DFT results

Within hybrid DFT (HSE06), the (110) surface plane of ScRh4 (space group I4/m) (8.6 Å thick) is found to have a calculated bandgap of 0.00 eV.

Within hybrid DFT (HSE06), Ag3AuSn2S4Te2 (space group P1) is found to have a calculated bandgap of 1.55 eV.

Within HISS, the (11-20) surface plane of V3PO7 (space group R3m) (12.0 Å thick) is found to have a calculated bandgap of 3.84 eV.

Within DFT-PBEsol, RuCoCuAl (space group F-43m) is found to have a calculated bandgap of 0.00 eV.

Within HISS, the (010) surface of Pb7S5Se2 (space group P-1) (8.5 Å film) is found to have a calculated bandgap of 1.21 eV.

Within WC, the (110) surface plane of ordered W0.625Mo0.375 (space group P4/mmm) (11.1 Å thick) is found to have a calculated bandgap of 0.00 eV.

The (001) surface of Ca3FeN3 (space group Cmcm) (9.9 Å film) was studied in PBEsol+DMFT, where its calculated bandgap equals 0.00 eV.

Within DFT-PBEsol, the (010) surface plane of MgGa2GeO6 (space group C2/c) (10.4 Å thick) is found to have a calculated bandgap of 1.89 eV.

Within hybrid DFT (HSE06), the (10-11) surface of Cr2Pd2C (space group R-3m) (4.8 Å film) is found to have a calculated bandgap of 0.00 eV.

Within DFT-PBEsol, Nb2Au12ZnNi (space group I4/mmm) is found to have a calculated bandgap of 0.00 eV.

A sheet of Li2PdI6 (space group P-31m) (2 layers) was studied in rVV10, where its calculated bandgap equals 0.55 eV.

A thin (110)-oriented layer of Cs2RbScF6 (slab thickness of about 13 Å, indexed in the ordered cell, F atoms nearest the surface replaced with Cl) was studied in HISS+SOC, where its calculated bandgap equals 5.23 eV.